compound & symmetry & case & functional & remark & ΔE$_{f}$ [eV] \\
\hline
Cs2PtCl3F3 & Fmm2 & neutral Cl-on-Pt antisite, 36-atom cell, from the pure elements & DFT (PBEsol) & doubtful: the cell's symmetry or starting geometry may have kept it from a lower structure & 4.86 \\
ZnScInO$_{4}$ & R3m & neutral Zn vacancy defect (Vac$_{\mathrm{Zn}}$), 28 atoms per supercell, pure elements as reference & SevenNet-l3i5+D3(BJ) (machine-learned potential) & - & 5.44 \\
B$_{5}$P$_{3}$As$_{2}$ & R3m & neutral native B interstitial (B$_{\mathrm{i}}$), 40 atoms per supercell, pure elements as reference & DFT (PBEsol) & - & 4.87 \\
C40 MoSi$_{2}$ & - & neutral Mo vacancy defect (Vac$_{\mathrm{Mo}}$), 27-atom cell, Mo-rich growth conditions & r2SCAN meta-GGA & - & 3.26 \\
Zn$_{3}$MgS$_{2}$Se$_{2}$ & Amm2 & neutral S vacancy defect (Vac$_{\mathrm{S}}$), 32 atoms per supercell, pure elements as reference & AM05 & doubtful: it includes the strain energy of another functional's geometry & 4.01 \\
CuCaP & P6$_{3}$/mmc & neutral Ca vacancy defect (Vac$_{\mathrm{Ca}}$), 24 atoms per supercell, pure elements as reference & r2SCAN+rVV10 & - & 3.82 \\
AlScInN$_{3}$ & P3m1 & neutral N vacancy defect (Vac$_{\mathrm{N}}$) (next to 3 In and 3 Sc), 24 atoms per supercell, pure elements as reference & PET-OMat-S (machine-learned potential) & - & 2.37 \\
ZnMgCd$_{2}$S$_{3}$Te & Pm & neutral S vacancy defect (Vac$_{\mathrm{S}}$) (next to 1 Cd, 2 Mg and 1 Zn), 32 atoms per supercell, pure elements as reference & DFT (PBEsol) & - & 3.33 \\
SnSi$_{2}$Ge$_{3}$ & P3m1 & neutral H at an interstitial site (H$_{\mathrm{i}}$), 48 atoms per supercell, pure elements as reference & r2SCAN meta-GGA & - & 1.19 \\
Sn$_{4}$GeSi$_{7}$ & Pm & neutral H at an interstitial site (H$_{\mathrm{i}}$), 24 atoms per supercell, pure elements as reference & AM05 & doubtful: it includes the strain energy of another functional's geometry & 1.07 \\
GeSi$_{5}$N$_{8}$ & Pm & neutral Si vacancy defect (Vac$_{\mathrm{Si}}$) (site 4 of 5), 28 atoms per supercell, pure elements as reference & PET-OMat-S (machine-learned potential) & - & 11.11 \\
NbTaLi$_{2}$O$_{6}$ & R3 & neutral Ta vacancy defect (Vac$_{\mathrm{Ta}}$), 40 atoms per supercell, pure elements as reference & DFT (PBE) & doubtful: it includes the strain energy of another functional's geometry & 17.44 \\
CdZnSe2 & P-4m2 & neutral Se vacancy, under +3% of biaxial strain in the (001) plane, 32-atom cell, from the pure elements & WC & doubtful: it includes the strain energy of another functional's geometry & 2.93 \\
In6Al & C2/m & neutral H interstitial, 35-atom cell, Al-rich & DFT (PBE) & - & 0.93 \\
Ir2P & Fm-3m & neutral P interstitial, 24-atom cell, P-rich & MACE-MPA-0 (machine-learned potential) & - & 2.82 \\
TiTaSe$_{4}$ & P$\bar{6}$m2 & neutral native Ti interstitial (Ti$_{\mathrm{i}}$), 24 atoms per supercell, pure elements as reference & PET-OMat-S (machine-learned potential) & doubtful: it includes the strain energy of another functional's geometry & -2.18 \\
AlB2-type NbB$_{2}$ & P6/mmm & neutral Nb vacancy defect (Vac$_{\mathrm{Nb}}$), 24-atom cell, Nb-rich growth conditions & DFT (PBEsol) & - & 2.38 \\
AgPdRb$_{2}$F$_{6}$ & I4/mmm & neutral Rb vacancy defect (Vac$_{\mathrm{Rb}}$), 30 atoms per supercell, pure elements as reference & rev-vdW-DF2 & doubtful: it includes the strain energy of another functional's geometry & 4.15 \\
WNbC$_{2}$ & P$\bar{6}$m2 & neutral W vacancy defect (Vac$_{\mathrm{W}}$), 32 atoms per supercell, pure elements as reference & DFT (PBEsol) & - & 3.02 \\
LaIrSi3 & I4mm & neutral Ir vacancy, 45-atom cell, from the pure elements & r2SCAN+D3(BJ) & - & 4.11 \\
PtTaSe$_{4}$ & P$\bar{3}$m1 & neutral Se on the Pt site (Se$_{\mathrm{Pt}}$), 24 atoms per supercell, pure elements as reference & optB88-vdW & doubtful: it includes the strain energy of another functional's geometry & 1.54 \\
GeC & - & neutral Ge vacancy defect (Vac$_{\mathrm{Ge}}$) in a sheet, 32-atom cell, C-rich growth conditions & DFT (PBEsol) & - & 9.78 \\
WGeSi & Fmm2 & neutral Si on the Ge site (Si$_{\mathrm{Ge}}$) (next to 1 Ge, 4 Si and 5 W), 27 atoms per supercell, pure elements as reference & DFT-LDA & doubtful: it includes the strain energy of another functional's geometry & -0.58 \\
MgGeN$_{2}$ & P3m1 & neutral O at an interstitial site (O$_{\mathrm{i}}$), 36-atom supercell, +1.6% in-plane biaxial strain, (0001)-oriented in the ordered crystal's frame, pure-element reservoirs & DFT (PBEsol) & - & -0.40 \\
TaNbS2Te2 & P-6m2 & neutral Nb vacancy, 24-atom cell, from the pure elements & PBE+D3(BJ) & - & 2.00 \\
Sb$_{4}$SeTe$_{5}$ & P$\bar{1}$ & neutral Te vacancy defect (Vac$_{\mathrm{Te}}$) (site 2 of 3), 30 atoms per supercell, pure elements as reference & PBE+D3 & doubtful: it includes the strain energy of another functional's geometry & 1.28 \\
ZrHfC$_{2}$ & R$\bar{3}$m & neutral Hf vacancy defect (Vac$_{\mathrm{Hf}}$), biaxial ε$_{∥}$ = +1% in (0001) ({111} in cubic indices), 32 atoms/cell, μ$_{i}$ from the pure elements & MACE-MPA-0 (machine-learned potential) & - & 8.13 \\
GaAl$_{2}$As$_{3}$ & Cc & neutral Ga vacancy defect (Vac$_{\mathrm{Ga}}$), 36 atoms per supercell, pure elements as reference & DFT (PBEsol) & - & 3.72 \\
TiS$_{2}$ & P$\bar{3}$m1 & neutral S vacancy defect (Vac$_{\mathrm{S}}$), 27-atom cell, S-rich growth conditions & PBE+D3(BJ) & - & 2.29 \\
C49 TiSi2 & Cmcm & neutral B interstitial, 30-atom cell, Si-rich & DFT-LDA & doubtful: it includes the strain energy of another functional's geometry & 2.11 \\
sulvanite-type Cu3TaSe4 & P-43m & neutral Se vacancy, 32-atom cell, from the pure elements & MACE-MPA-0 (machine-learned potential) & - & 3.14 \\
Pt8Ge3Si5 & Pm & neutral Ge-on-Si antisite (site 2 of 4), 32-atom cell, from the pure elements & PET-OMat-S (machine-learned potential) & - & 0.37 \\